Relaxed structures from a DFT study of interstitial Zn at the P core of the Lomer edge dislocation in GaP (F-43m)

They can include metastable forms and reference structures, such as a clean host or a free molecule. Learned potentials proposed many of the starting structures, and made any amorphous part.

The defect in the dipole's cell (Ga280P280Zn, charge +2), relaxed in r2SCAN:
561
Lattice="19.1433 -19.3605 -1.9294 19.1434 19.3605 1.9258 0 0 15.4207" pbc="T T T"
Ga 1.56 -0.686 -0.066
Ga 19.228 -17.176 -0.002
P 17.359 -15.852 -0.002
P 21.242 -15.881 -0.002
Ga 19.658 -11.758 -0.002
Ga 23.495 -11.794 -0.002
Ga 15.907 -11.66 -0.001
Ga 12.145 -11.503 -0.001
P 25.492 -10.454 -0.003
P 21.594 -10.384 -0.002
P 10.206 -10.254 -0.001
P 14.075 -10.258 -0.001
P 17.819 -10.333 -0.001
Ga 8.3 -6.417 -0.001
Ga 12.12 -6.412 -0.001
Ga 15.871 -6.308 -0.001
Ga 19.589 -6.219 -0.002
Ga 23.441 -6.209 -0.003
Ga 27.36 -6.135 -0.004
Ga 31.289 -6.148 -0.007
P 10.207 -5.158 -0.001
P 6.463 -5.024 -0.003
P 13.955 -5.024 -0.001
P 17.655 -4.84 -0.002
P 21.464 -4.827 -0.002
P 25.346 -4.773 -0.003
P 33.33 -4.793 -0.02
P 29.333 -4.663 -0.005
Ga 9.009 -1.189 -0.004
Ga 11.428 -1.192 -0.001
Ga 5.362 -0.788 -0.013
Ga 15.094 -0.793 -0.002
Ga 18.945 -0.716 -0.002
Ga 22.825 -0.671 -0.003
Ga 26.77 -0.576 -0.004
Ga 31.875 -0.583 -0.013
P 18.815 -18.614 1.944
Ga 17.587 -14.483 1.929
Ga 21.413 -14.518 1.936
P 23.419 -13.19 1.928
P 19.547 -13.13 1.926
P 15.833 -12.988 1.926
Ga 10.208 -8.963 1.927
Ga 14.067 -8.963 1.926
Ga 17.822 -8.991 1.927
Ga 21.595 -8.993 1.926
Ga 25.477 -9.025 1.925
Ga 29.337 -9.043 1.925
P 8.273 -7.704 1.927
P 12.14 -7.702 1.926
P 15.946 -7.624 1.926
P 19.688 -7.588 1.926
P 23.527 -7.612 1.925
P 27.41 -7.567 1.925
Ga 10.207 -3.881 1.927
Ga 6.592 -3.725 1.927
Ga 13.839 -3.717 1.927
Ga 17.463 -3.483 1.926
Ga 21.278 -3.453 1.926
Ga 33.331 -3.453 1.925
Ga 25.205 -3.377 1.925
Ga 29.294 -3.24 1.925
P 8.452 -2.419 1.927
P 11.963 -2.43 1.927
P 4.937 -2.115 1.927
P 15.495 -2.129 1.926
P 19.281 -2.065 1.926
P 35.545 -2.063 1.924
P 23.137 -2.033 1.925
P 27.134 -1.929 1.925
P 31.506 -1.924 1.925
Zn 37.598 -0.631 1.924
Ga 7.885 1.837 1.927
Ga 12.565 1.827 1.927
Ga 3.929 2.031 1.927
Ga 16.532 2.01 1.926
Ga 20.389 2.057 1.926
Ga 24.173 2.117 1.926
Ga 34.528 2.128 1.924
Ga 27.697 2.577 1.925
Ga 30.997 2.575 1.925
P 10.211 2.986 1.927
P 6.012 3.339 1.927
P 14.427 3.33 1.926
P 18.375 3.439 1.926
P 22.192 3.49 1.926
P 25.755 3.771 1.925
P 32.943 3.772 1.925
P 29.35 4.121 1.925
Ga 8.266 7.416 1.927
Ga 12.142 7.409 1.926
Ga 16.064 7.549 1.926
Ga 19.904 7.582 1.926
Ga 23.652 7.687 1.925
Ga 27.412 7.854 1.925
P 10.204 8.879 1.926
P 14.063 8.898 1.925
P 17.965 8.967 1.925
P 21.738 9.02 1.925
P 25.48 9.099 1.925
Ga 23.699 13.042 1.923
Ga 16.095 13.124 1.925
Ga 19.976 13.115 1.924
P 18.089 14.508 1.899
P 21.902 14.518 1.914
Ga 19.195 -17.223 3.947
P 17.359 -15.856 3.851
P 21.216 -15.903 3.857
Ga 19.657 -11.759 3.857
Ga 23.496 -11.793 3.857
Ga 15.907 -11.661 3.855
Ga 12.145 -11.504 3.854
P 25.493 -10.454 3.854
P 21.594 -10.384 3.854
P 10.206 -10.254 3.854
P 14.075 -10.258 3.854
P 17.819 -10.333 3.854
Ga 8.3 -6.417 3.855
Ga 12.12 -6.412 3.854
Ga 15.871 -6.308 3.854
Ga 19.588 -6.219 3.853
Ga 23.441 -6.209 3.853
Ga 27.36 -6.135 3.854
Ga 31.289 -6.148 3.857
P 10.207 -5.158 3.855
P 6.463 -5.023 3.857
P 13.955 -5.023 3.854
P 17.655 -4.839 3.853
P 21.464 -4.827 3.853
P 25.346 -4.773 3.853
P 33.33 -4.793 3.869
P 29.333 -4.663 3.855
Ga 9.009 -1.189 3.857
Ga 11.428 -1.192 3.855
Ga 5.362 -0.787 3.868
Ga 15.094 -0.793 3.854
Ga 1.56 -0.686 3.921
Ga 18.945 -0.716 3.854
Ga 22.825 -0.671 3.854
Ga 35.74 -0.705 3.944
Ga 26.77 -0.576 3.855
Ga 31.875 -0.583 3.863
P 7.444 0.522 3.856
P 12.993 0.514 3.854
P 3.567 0.689 3.861
P 16.896 0.666 3.853
P 20.769 0.712 3.853
P 24.653 0.784 3.854
P 34.009 0.807 3.854
P 28.222 1.294 3.853
P 30.46 1.299 3.854
Ga 10.209 4.45 3.855
Ga 6.162 4.722 3.858
Ga 14.265 4.71 3.854
Ga 18.163 4.804 3.854
Ga 21.976 4.849 3.854
Ga 25.658 5.092 3.853
Ga 33.041 5.099 3.853
Ga 29.349 5.369 3.853
P 8.251 5.972 3.855
P 12.167 5.967 3.854
P 16.152 6.156 3.854
P 20.016 6.218 3.854
P 23.721 6.364 3.853
P 27.416 6.572 3.853
P 31.282 6.573 3.852
Ga 14.062 10.322 3.854
Ga 17.96 10.348 3.854
Ga 21.741 10.354 3.853
Ga 25.494 10.39 3.853
P 16.024 11.736 3.854
P 23.611 11.734 3.853
P 12.13 11.788 3.854
P 19.869 11.761 3.853
Ga 18.252 15.794 3.854
Ga 22.191 15.812 3.854
P 20.329 17.298 3.853
P 18.803 -18.652 5.791
Ga 17.585 -14.49 5.788
Ga 21.409 -14.53 5.792
P 23.415 -13.194 5.782
P 19.546 -13.134 5.781
P 15.833 -12.99 5.782
Ga 10.209 -8.964 5.782
Ga 14.067 -8.964 5.781
Ga 17.822 -8.991 5.782
Ga 21.595 -8.993 5.781
Ga 25.478 -9.023 5.781
Ga 29.34 -9.041 5.782
P 8.273 -7.705 5.783
P 12.14 -7.702 5.781
P 15.945 -7.624 5.782
P 19.688 -7.588 5.781
P 23.527 -7.612 5.781
P 27.412 -7.566 5.782
Ga 10.211 -3.881 5.783
Ga 6.589 -3.718 5.786
Ga 13.841 -3.717 5.782
Ga 17.465 -3.483 5.781
Ga 21.28 -3.452 5.781
Ga 25.211 -3.375 5.781
Ga 33.438 -3.391 5.796
Ga 29.317 -3.233 5.783
P 8.456 -2.424 5.783
P 11.966 -2.429 5.783
P 4.932 -2.123 5.787
P 15.497 -2.128 5.781
P 19.283 -2.065 5.781
P 35.546 -2.072 5.826
P 23.14 -2.033 5.781
P 27.141 -1.929 5.781
P 31.532 -1.933 5.787
Ga 7.88 1.838 5.786
Ga 12.564 1.828 5.782
Ga 3.92 2.027 5.801
Ga 16.532 2.01 5.781
Ga 20.388 2.057 5.781
Ga 24.172 2.118 5.782
Ga 34.522 2.129 5.797
Ga 27.697 2.576 5.782
Ga 30.997 2.577 5.784
P 10.21 2.985 5.783
P 6.006 3.337 5.786
P 14.427 3.33 5.782
P 18.375 3.439 5.782
P 22.192 3.49 5.781
P 25.755 3.771 5.781
P 32.94 3.776 5.781
P 29.348 4.121 5.78
Ga 8.266 7.416 5.784
Ga 12.142 7.409 5.782
Ga 16.064 7.549 5.782
Ga 19.904 7.582 5.781
Ga 23.652 7.687 5.781
Ga 27.412 7.854 5.78
P 10.205 8.879 5.783
P 14.063 8.899 5.783
P 17.965 8.967 5.783
P 21.738 9.02 5.781
P 25.48 9.099 5.78
Ga 23.699 13.042 5.783
Ga 16.095 13.124 5.783
Ga 19.976 13.115 5.783
P 18.089 14.508 5.808
P 21.902 14.518 5.793
Ga 19.186 -17.279 7.709
P 17.37 -15.865 7.708
P 21.199 -15.913 7.708
Ga 19.657 -11.761 7.708
Ga 23.495 -11.794 7.708
Ga 15.907 -11.662 7.709
Ga 12.144 -11.503 7.709
P 25.493 -10.454 7.708
P 21.593 -10.384 7.708
P 10.206 -10.254 7.709
P 14.075 -10.258 7.709
P 17.819 -10.333 7.709
Ga 8.301 -6.416 7.71
Ga 12.121 -6.413 7.709
Ga 15.872 -6.308 7.709
Ga 19.589 -6.219 7.708
Ga 23.443 -6.208 7.708
Ga 27.366 -6.131 7.709
Ga 31.306 -6.135 7.712
P 10.209 -5.159 7.71
P 6.464 -5.024 7.711
P 13.956 -5.024 7.71
P 17.656 -4.84 7.709
P 21.466 -4.827 7.708
P 25.349 -4.772 7.708
P 33.338 -4.783 7.716
P 29.341 -4.661 7.71
Ga 9.007 -1.188 7.711
Ga 11.426 -1.191 7.71
Ga 5.348 -0.786 7.715
Ga 15.094 -0.792 7.709
Ga 1.498 -0.705 7.722
Ga 18.946 -0.715 7.709
Ga 22.827 -0.671 7.709
Ga 35.867 -0.659 7.725
Ga 26.773 -0.575 7.709
Ga 31.905 -0.575 7.712
P 7.438 0.52 7.711
P 12.993 0.514 7.71
P 3.538 0.67 7.715
P 16.897 0.666 7.709
P 20.77 0.712 7.709
P 24.655 0.784 7.709
P 34.043 0.787 7.711
P 28.227 1.292 7.708
P 30.467 1.296 7.709
Ga 10.209 4.451 7.711
Ga 6.16 4.722 7.714
Ga 14.265 4.711 7.71
Ga 18.163 4.804 7.709
Ga 21.976 4.849 7.709
Ga 25.658 5.092 7.708
Ga 33.039 5.1 7.71
Ga 29.348 5.369 7.708
P 8.251 5.972 7.711
P 12.167 5.967 7.71
P 16.152 6.157 7.71
P 20.016 6.218 7.709
P 23.721 6.364 7.708
P 27.416 6.572 7.708
P 31.281 6.574 7.708
Ga 14.066 10.325 7.711
Ga 17.961 10.353 7.71
Ga 21.74 10.355 7.71
Ga 25.494 10.39 7.708
P 16.025 11.74 7.715
P 23.611 11.734 7.71
P 12.133 11.789 7.715
P 19.872 11.763 7.714
Ga 18.288 15.901 7.721
Ga 22.115 15.88 7.719
P 20.286 17.296 7.723
P 18.803 -18.652 9.627
Ga 17.585 -14.49 9.629
Ga 21.409 -14.53 9.624
P 23.415 -13.194 9.634
P 19.546 -13.134 9.635
P 15.833 -12.99 9.636
Ga 10.209 -8.964 9.637
Ga 14.067 -8.964 9.636
Ga 17.822 -8.991 9.636
Ga 21.595 -8.992 9.635
Ga 25.479 -9.023 9.635
Ga 29.342 -9.039 9.635
P 8.274 -7.705 9.637
P 12.141 -7.703 9.637
P 15.946 -7.624 9.637
P 19.688 -7.588 9.636
P 23.528 -7.612 9.635
P 27.413 -7.566 9.635
Ga 10.211 -3.88 9.637
Ga 6.588 -3.717 9.637
Ga 13.841 -3.716 9.637
Ga 17.465 -3.483 9.636
Ga 21.281 -3.452 9.636
Ga 25.213 -3.374 9.635
Ga 33.466 -3.374 9.635
Ga 29.327 -3.228 9.635
P 8.456 -2.425 9.637
P 11.967 -2.429 9.637
P 4.929 -2.125 9.638
P 15.498 -2.128 9.636
P 19.284 -2.065 9.636
P 23.141 -2.033 9.636
P 35.561 -2.038 9.635
P 27.144 -1.929 9.635
P 31.542 -1.931 9.635
Ga 7.877 1.837 9.637
Ga 12.564 1.828 9.637
Ga 3.906 2.025 9.638
Ga 16.532 2.01 9.636
Ga 20.389 2.057 9.636
Ga 24.173 2.118 9.636
Ga 34.529 2.13 9.634
Ga 27.698 2.575 9.635
Ga 30.998 2.577 9.635
P 10.21 2.985 9.637
P 6.001 3.334 9.637
P 14.427 3.33 9.637
P 18.375 3.439 9.636
P 22.192 3.49 9.636
P 25.756 3.77 9.636
P 32.942 3.773 9.635
P 29.349 4.121 9.635
Ga 8.267 7.417 9.637
Ga 12.144 7.411 9.638
Ga 16.065 7.55 9.637
Ga 19.904 7.584 9.637
Ga 23.652 7.687 9.636
Ga 27.412 7.854 9.635
P 10.205 8.879 9.638
P 14.065 8.9 9.639
P 17.966 8.969 9.638
P 21.739 9.021 9.637
P 25.48 9.099 9.636
Ga 23.695 13.048 9.637
Ga 16.106 13.146 9.638
Ga 19.975 13.134 9.639
P 18.096 14.529 9.641
P 21.907 14.52 9.639
Ga 19.195 -17.222 11.47
Ga 35.867 -0.658 11.544
P 17.359 -15.856 11.566
P 21.216 -15.903 11.559
Ga 19.657 -11.759 11.56
Ga 23.496 -11.793 11.559
Ga 15.907 -11.661 11.563
Ga 12.145 -11.504 11.564
P 25.493 -10.454 11.562
P 21.594 -10.384 11.562
P 10.206 -10.254 11.565
P 14.075 -10.258 11.564
P 17.819 -10.333 11.564
Ga 8.301 -6.416 11.564
Ga 12.121 -6.413 11.564
Ga 15.872 -6.308 11.564
Ga 19.59 -6.219 11.563
Ga 23.443 -6.208 11.563
Ga 27.366 -6.131 11.562
Ga 31.305 -6.136 11.559
P 10.209 -5.159 11.564
P 6.464 -5.024 11.564
P 13.956 -5.024 11.564
P 17.656 -4.84 11.564
P 21.466 -4.827 11.563
P 25.349 -4.772 11.563
P 33.338 -4.783 11.554
P 29.34 -4.661 11.561
Ga 9.006 -1.188 11.563
Ga 11.426 -1.191 11.564
Ga 5.348 -0.786 11.56
Ga 15.094 -0.792 11.564
Ga 1.498 -0.705 11.553
Ga 18.946 -0.715 11.564
Ga 22.827 -0.671 11.563
Ga 26.773 -0.575 11.562
Ga 31.905 -0.575 11.558
P 7.438 0.52 11.564
P 12.993 0.514 11.564
P 3.538 0.67 11.561
P 16.897 0.666 11.564
P 20.77 0.712 11.564
P 24.655 0.784 11.563
P 34.043 0.787 11.558
P 28.227 1.292 11.563
P 30.467 1.296 11.562
Ga 10.209 4.451 11.564
Ga 6.16 4.722 11.561
Ga 14.265 4.711 11.564
Ga 18.163 4.804 11.564
Ga 21.976 4.85 11.564
Ga 25.658 5.092 11.563
Ga 33.039 5.1 11.56
Ga 29.348 5.369 11.562
P 8.251 5.972 11.564
P 12.168 5.967 11.565
P 16.153 6.157 11.564
P 20.016 6.219 11.564
P 23.721 6.364 11.563
P 27.416 6.572 11.563
P 31.281 6.574 11.562
Ga 14.07 10.33 11.565
Ga 17.962 10.357 11.564
Ga 21.74 10.359 11.563
Ga 25.493 10.391 11.564
P 16.028 11.745 11.564
P 23.613 11.734 11.563
P 12.134 11.79 11.565
P 19.871 11.767 11.564
Ga 18.283 15.91 11.564
Ga 22.109 15.879 11.564
P 20.285 17.297 11.564
P 35.547 -2.072 13.443
P 18.814 -18.614 13.473
Ga 17.587 -14.483 13.488
Ga 21.414 -14.518 13.48
P 23.419 -13.189 13.488
P 19.547 -13.13 13.49
P 15.833 -12.988 13.492
Ga 10.209 -8.963 13.492
Ga 14.067 -8.963 13.492
Ga 17.822 -8.991 13.491
Ga 21.595 -8.993 13.49
Ga 25.478 -9.024 13.49
Ga 29.339 -9.041 13.489
P 8.274 -7.705 13.492
P 12.14 -7.702 13.492
P 15.946 -7.624 13.492
P 19.688 -7.588 13.491
P 23.527 -7.612 13.49
P 27.411 -7.567 13.489
Ga 10.211 -3.881 13.491
Ga 6.589 -3.718 13.489
Ga 13.841 -3.717 13.492
Ga 17.465 -3.483 13.491
Ga 21.28 -3.452 13.491
Ga 25.211 -3.375 13.49
Ga 33.438 -3.391 13.474
Ga 29.316 -3.233 13.487
P 8.456 -2.424 13.491
P 11.967 -2.429 13.492
P 4.932 -2.123 13.489
P 15.498 -2.128 13.491
P 19.283 -2.065 13.491
P 23.14 -2.033 13.491
P 27.141 -1.929 13.49
P 31.532 -1.933 13.483
Ga 7.88 1.838 13.489
Ga 12.564 1.828 13.491
Ga 3.92 2.027 13.474
Ga 16.532 2.01 13.491
Ga 20.388 2.057 13.491
Ga 24.172 2.118 13.49
Ga 34.522 2.129 13.472
Ga 27.697 2.576 13.489
Ga 30.997 2.577 13.487
P 10.21 2.985 13.491
P 6.006 3.337 13.489
P 14.427 3.33 13.492
P 18.375 3.439 13.492
P 22.192 3.49 13.491
P 25.755 3.771 13.49
P 32.94 3.776 13.489
P 29.348 4.121 13.49
Ga 8.267 7.417 13.491
Ga 12.144 7.41 13.492
Ga 16.065 7.55 13.492
Ga 19.904 7.584 13.491
Ga 23.652 7.687 13.491
Ga 27.412 7.854 13.491
P 10.205 8.879 13.491
P 14.065 8.9 13.491
P 17.966 8.969 13.491
P 21.739 9.021 13.49
P 25.48 9.099 13.491
Ga 23.695 13.048 13.489
Ga 16.106 13.146 13.49
Ga 19.975 13.134 13.489
P 18.096 14.529 13.487
P 21.907 14.52 13.489
Ga 35.74 -0.705 15.325
P 7.444 0.522 15.419
P 12.993 0.514 15.419
P 3.567 0.689 15.415
P 16.896 0.666 15.419
P 20.769 0.712 15.419
P 24.653 0.784 15.418
P 34.009 0.807 15.415
P 28.222 1.294 15.418
P 30.46 1.299 15.417
Ga 10.209 4.451 15.419
Ga 6.162 4.722 15.417
Ga 14.265 4.711 15.419
Ga 18.163 4.804 15.419
Ga 21.976 4.849 15.419
Ga 25.658 5.092 15.418
Ga 33.041 5.099 15.417
Ga 29.349 5.369 15.418
P 8.251 5.972 15.419
P 12.167 5.967 15.419
P 16.152 6.157 15.419
P 20.016 6.218 15.419
P 23.721 6.364 15.418
P 27.416 6.572 15.419
P 31.282 6.573 15.418
Ga 14.066 10.325 15.418
Ga 17.961 10.353 15.419
Ga 21.74 10.355 15.417
Ga 25.494 10.39 15.419
P 16.025 11.74 15.414
P 23.611 11.734 15.416
P 12.132 11.788 15.415
P 19.872 11.763 15.414
Ga 18.288 15.9 15.407
Ga 22.115 15.88 15.409
P 20.286 17.296 15.405
